{"compound": "tetragonal TaFeNaO4", "space_group": "P4_322, tetragonal", "method": "PBE+U", "largest spin moment on one atom [μB]": 3.730}
{"compound": "rhombohedral Cr3Li2TeO8", "space_group": "R-3m, rhombohedral", "method": "GGA-PBEsol", "largest spin moment on one atom [μB]": 2.670}
{"compound": "monoclinic GdRbSiS4", "space_group": "P2_1, monoclinic", "method": "PBE+U", "largest spin moment on one atom [μB]": 6.870}
{"compound": "monoclinic Fe2Li3Si2O8", "space_group": "Pc, monoclinic", "method": "r²SCAN", "largest spin moment on one atom [μB]": 3.990}